First-principles data

formula	space group	theory	critical temperature within the anisotropic Migdal–Eliashberg formalism [K]
Pt₂Ge (platinum germanide)	I4/mmm	anisotropic Eliashberg theory in PBEsol	0.2